First-principles data

monoclinic Tl2OsBr4F2 (C2/m, monoclinic) by r²SCAN+rVV10 => V/N 25.3 A^3/atom